DFT results

At the LC-ωPBE level, an Ga3≡N• dangling bond near the SiO₂/polar GaN interfaces (1.0 Å into the GaN from interface 2, the N face, (000-1), of GaN against SiO2, total charge 0, reaction: N• + H2 → N-H + H) (remark: one path at one site in one model; not checked against measurements) shows an apparent activation energy relative to the separated neutral dangling bond and gas-phase H₂ of 1.31 eV and an asymptotic reaction energy (separated reactants to separated products) of -0.25 eV.